| Crystal | Symmetry | Method | Result |
|---|---|---|---|
| SrBaGe3 | Cmcm | r2SCAN | unscreened Drude plasma frequency ħω_p 3.27 eV; lowest bare plasma energy over all polarisations 2.09 eV; lowest plasmon energy 11.80 eV; −Re(ε)/Im(ε) at a wavelength of 633 nm 0.03; total solar absorptance of an opaque surface 55 %; visible light transmittance of a 10 nm film 42 % |
| TaMnO4 | P2/c | r²SCAN+U shifted to the HSE06 gap | calculated absorption onset energy minus bandgap 0.02 eV; photon energy at which the direct absorption coefficient reaches 10 μm⁻¹ 2.63 eV; linear absorption coefficient (direct transitions, 589 nm) 0.00 per μm; ideal solar cell efficiency η (thickness L = 0.5 μm, direct absorption) 16.4 % |